Simulation summary

Crystal, Case, Method, Remark, NQCC C_Q for ¹⁷O [MHz]
amorphous InGaZnO4 of low density (5.24 g/cm³), "O atom (bonded to 1 In and 2 Ga; 3.10 Å from the defect) at interstitial H (charge -1; as H on metal; nearest metals In at 1.7 Å, Ga at 3.1 Å, Ga at 3.5 Å, Zn at 3.7 Å and Ga at 3.7 Å)", HSE06 on r2SCAN geometries, such values missed their lab check; a learned potential made the glass; usually not the lowest form at this charge, 6.78